PBEsol predicts that V<sub>3</sub>PtN (No. 221) (remark: without LO-TO splitting) has a maximum zone-center phonon frequency (no LO-TO splitting) of 726 cm-1.

MACE-MPA-0+D3(BJ) (machine-learned potential) gives As<sub>2</sub>S<sub>2</sub>Se (No. 160) a mean atomic volume of 21.5 Å3/atom.

PBEsol predicts that W<sub>2</sub>V<sub>3</sub>MoCr<sub>2</sub> (No. 107) has an average DOS within approximately ±0.4 eV of the Fermi level of 0.675 states/eV per atom, a Hill-averaged shear modulus G<sub>H</sub> of 100.6 GPa, a VRH Young's modulus of 267.2 GPa, a max. Γ phonon freq. (computed cell) of 336.3 cm-1, a formation energy referenced to the P4mm phases of WMo<sub>2</sub>Cr and WV<sub>2</sub>Cr of -32.66 meV atom⁻¹ and a ν<sub>H</sub> of 0.328.

r2SCAN gives VIrCo (P63/mmc) (+1.5% biaxial strain in the (0001) plane, other dimensions held) an average nearest-neighbor distance of 2.448 Å, a d<sub>min</sub>(V–first shell) of 2.367 Å and a maximum first-shell bond length around vanadium of 2.703 Å.

r2SCAN50+SOC predicts that HgZn4STe4 (R3m) (+1% uniaxial strain along [1-100]) has a calculated band-gap energy of 2.68 eV.

PET-OMAD-S (machine-learned potential) gives ordered CdS<sub>0.125</sub>Se<sub>0.875</sub> (No. 156) a κ<sub>l</sub>,avg (300 K) of 5.721 W/(m·K), an in-plane (⊥ c) lattice thermal conductivity at 300 K of 5.824 W/(m·K), a c-axis lattice thermal conductivity at 300 K of 5.514 W/(m·K) and an orientation-averaged phonon thermal conductivity at 300 K for isotopically pure material of 5.839 W/(m·K).

MACE-MPA-0 (machine-learned potential) gives YAgOSe (P4/nmm) a mean atomic volume of 18.9 Å3/atom.

PBEsol+DMFT predicts that Ti2ZnAl3 (P63/mmc) (on the lattice of Sc2ZnAl3) has a calculated band-gap energy of 0.00 eV.

PET-MAD-S 1.6+D3(BJ) (machine-learned potential) predicts that CsRb<sub>2</sub>LuI<sub>6</sub> (No. 146) has a K<sub>0</sub> of 10 GPa.

MACE-MPA-0 (machine-learned potential) gives La<sub>4</sub>Au<sub>2</sub>O (No. 139) (remark: without LO-TO splitting) a maximum zone-center phonon frequency (no LO-TO splitting) of 234 cm-1.

PBEsol gives Zr6CuP2 (P-62m) a stiffness matrix element C33 of 205.3 GPa, a stiffness matrix element C44 of 81.57 GPa, a ν<sub>H</sub> of 0.288, a polycrystalline P-wave velocity of 5.777 km/s, a transverse elastic wave velocity in the polycrystal of 3.151 km/s and a θ<sub>D</sub> from elastic constants of 397.1 K.

r2SCAN+rVV10 gives RhNiZn2 (P4/mmm) an average DOS within approximately ±0.2 eV of the Fermi level of 0.344 states/eV per atom and a mean magnitude of the group velocity on the Fermi surface of 5.224 10⁵ m/s.